Simulation summary

DD-r²SCAN + one-dimensional multiphonon theory with HSE06 coupling predicts that a defect pair of a vacant O site and C at the O position in monoclinic HfO2 [P21/c] (on the O site with 4 Hf neighbours at a mean 2.20 Å and the O site with 3 Hf neighbours at a mean 2.08 Å, net spin 0 μB at charge +2 and 1 μB at charge +1, in a metastable form at charge +2) (remark: one charge is never the lowest (negative U); a lower electronic state was found; the carrier changes its orbital on the way; one vibration describes it poorly; from an extrapolated curve; near or past the s-wave limit, so it only shows fast capture; such values missed their lab check badly, and real capture can be far faster) has a direct multiphonon electron capture cross-section at room temperature, charge state +2 of 7e-14 cm².
HSE06 + one-dimensional multiphonon theory predicts that a defect pair of a F interstitial and a Si antisite on the C site in 4H-SiC (on the quasi-cubic site of C, net spin 1 μB at charge +2 and 0 μB at charge +1, in a metastable form at charge +1) (remark: one charge is never the lowest (negative U); the carrier changes its orbital on the way; from an extrapolated curve; such values missed their lab check badly, and real capture can be far faster) has a direct multiphonon hole capture cross-section at room temperature, charge state +1 of 3.2e-18 cm², a direct multiphonon hole capture cross-section at 150 K, charge state +1 of 4.4e-19 cm², a direct multiphonon hole capture cross-section at 450 K, charge state +1 of 8.2e-18 cm², a nonradiative hole capture coefficient at room temperature, direct multiphonon emission, for a centre initially in charge state +1 of 2.9e-11 cm³/s and a local Arrhenius activation energy of the cross-section for capturing a hole at charge +1, near 300 K of 0.07 eV.
HISS + one-dimensional multiphonon theory with HSE06 coupling predicts that Mn at the In position in bixbyite In2O3 (on the In site with 6 O neighbours at a mean 2.18 Å, net spin 3 μB at charge +1 and 4 μB at charge 0, in a metastable form at charge 0) (remark: the carrier changes its orbital on the way; from an extrapolated curve; other routes probably dominate; depends on where the coupling is taken; such values missed their lab check badly, and real capture can be far faster) has a direct multiphonon electron capture cross-section at room temperature, charge state +1 of 4.9e-15 cm².
HISS + one-dimensional multiphonon theory with HSE06 coupling gives a defect pair of a vacant O site and S at the O position in β-Ga2O3 [C2/m] (on the O site with 3 Ga neighbours at a mean 1.91 Å and the O site with 4 Ga neighbours at a mean 2.01 Å, net spin 0 μB at charge +2 and 1 μB at charge +1, in a metastable form at charge +1) (remark: one charge is never the lowest (negative U); from an extrapolated curve; near or past the s-wave limit, so it only shows fast capture; such values missed their lab check badly, and real capture can be far faster) a direct multiphonon electron capture cross-section at room temperature, charge state +2 of 1.7e-12 cm².
HISS + one-dimensional multiphonon theory with HSE06 coupling gives Au on Zn's site in zinc-blende ZnS [F-43m] (net spin 1 μB at charge 0 and 0 μB at charge -1) (remark: from an extrapolated curve; other routes probably dominate; such values missed their lab check badly, and real capture can be far faster) a direct multiphonon hole capture cross-section at room temperature, charge state -1 of 7.3e-22 cm².
DD-r²SCAN + one-dimensional multiphonon theory with HSE06 coupling gives a defect pair of a F interstitial and Li at the Zn position in InGaZnO4 [P2/m] (with its cations ordered, net spin 3 μB at charge +1 and 2 μB at charge 0, in a metastable form at charge 0) (remark: the same atoms are lower as another defect; from an extrapolated curve; such values missed their lab check badly, and real capture can be far faster) a direct multiphonon hole capture cross-section at room temperature, charge state 0 of 1.9e-14 cm².
DD-r²SCAN + one-dimensional multiphonon theory with HSE06 coupling predicts that a vacant O site in cassiterite (SnO2) (net spin 0 μB at charge +2 and 1 μB at charge +1) (remark: from an extrapolated curve; near or past the s-wave limit, so it only shows fast capture; such values missed their lab check badly, and real capture can be far faster) has a direct multiphonon electron capture cross-section at room temperature, charge state +2 of 8.3e-12 cm².
HISS + one-dimensional multiphonon theory with HSE06 coupling predicts that a H interstitial in BN [F-43m] (net spin 1 μB at charge 0 and 0 μB at charge -1, in a metastable form at charge 0) (remark: depends on where the coupling is taken; such values missed their lab check badly, and real capture can be far faster) has a direct multiphonon electron capture cross-section at room temperature, charge state 0 of 2.4e-16 cm².